crystal & system & theory & remark & quadrupole interaction constant C_Q of the ⁷¹Ga nucleus [MHz] \\
\hline
Ga₂O₃ in the amorphous phase & Ga atom (bonded to 4 O; 2.50 Å from the defect) at interstitial H (charge +1; as a hydroxyl; nearest metals Ga at 2.4 Å, Ga at 2.4 Å, Ga at 2.5 Å, Ga at 2.5 Å and Ga at 2.6 Å) & HSE06 on r²SCAN geometries & such values missed their lab check; a learned potential made the glass & -15.7 \\